Simulation summary

* trigonal MgPb2Se3 [P-3m1], -2.4% equibiaxial strain in (0001): PET-OMat-S (machine-learned potential) ΔE vs. the undeformed cell 7.269 meV/atom, avg. in-plane stress (+ = tension) -1.837 GPa